Simulation summary

Li2AgNaH8N4 (No. 5) by revPBE (remark: doubtful: it includes the strain energy of another functional's geometry) -> mixing energy relative to NaLiH4N2 and AgLiH4N2 in the Fdd2 structure 18.85 meV per atom